First-principles data

β-Si3N4(0001) with 6.0 OH and 6.0 NH per nm², RuO4 adsorbed, 1.50 nm² cell, gas at 10 Pa / transition-state theory on r2SCAN+rVV10 (remark: not checked against measurements; the slab has a lower form) / log10 of the equilibrium fractional coverage by the intact molecule at 250 °C, ignoring reactions -7.5
SiBr4 adsorbed on Si-terminated ZrSi2(021) (axes c < a < b) / rev-vdW-DF2 / zero-point energy change on adsorption (ΔZPE) 0.01 eV / total net Bader charge summed over the adsorbate atoms -0.06 e / ΔWF on adsorption, 0.92 nm² per adsorbate -0.39 eV / top harmonic vibrational frequency of the adsorbed species 470 1/cm